DFT results

DFT (PBEsol) run on TaMn4Mo5 (P4/mmm) finished: magnetic moment = 0.39 Bohr magnetons per atom
HSE06 hybrid DFT run on FePt2Ni8 (C2/m) finished: magnetic moment = 0.93 Bohr magnetons per atom